{"compound": "rhombohedral Cd4PbSeTe4", "space_group": "No. 160", "method": "MACE-MPA-0 (machine-learned potential)", "volume [Å3/atom]": 37.5}
{"compound": "matlockite-type SrFCl", "space_group": "P4/nmm", "method": "r2SCAN+D3(BJ)", "remark": "without LO-TO splitting", "top zone-centre optical mode [1/cm]": 319}